Computed values

| compound | space group | functional | remark | result |
|---|---|---|---|---|
| tetragonal intermetallic Sc3CoIn2 | P4/mmm | HSE | without LO-TO splitting | highest phonon wavenumber at q = 0 (without LO–TO splitting) 263 1/cm |
| rhombohedral CdPtH6 (cadmium platinum hydride) | R-3 | WC | - | arithmetic mean of the Voigt and Reuss shear moduli 12.99 GPa; isotropic Young's modulus in the Voigt–Reuss–Hill (VRH) scheme 34.95 GPa; elastic constant C11 66.44 GPa; elastic constant C12 20.06 GPa; elastic constant C13 19.81 GPa |